At the PBEsol+DMFT level, Fe5Si2Ge [I4/mmm] shows a calculated Eg of 0.00 eV. According to GGA-PBEsol, Mn substituting for Ir in Ir4Ni [C2/m] (1 in 24) has a lattice parameter along the a axis of 8.434 Å, a cell parameter along the b axis of 3.759 Å, a c-axis length of 5.960 Å, a mean dopant-site bond length (CN = 12) of 2.640 Å and a relative change in volume per atom of -0.571 %.